Within PBE+D3(BJ), SbSe4V [P2/m] is found to have a net magnetization of 0.1 μ_B/atom. Bi_{Sn} in Ge7Sn [P3m1] (substitution level 1/4) was studied in LAK (remark: doubtful: it includes the strain energy of another functional's geometry), where its energy of substitution equals 0.9 eV. The (11-20) face of Ag2Th [P6/mmm] (film thickness 12.0 Å) was studied in r²SCAN+SOC, where its theoretical band gap E_g equals 0.0 eV. Ge2Sc2Te5 [P-3m1] was studied in DFT (PBE), where its theoretical maximum gap around the Fermi energy equals 0.690 eV and its theoretical E_LUMO − E_HOMO equals 0.690 eV.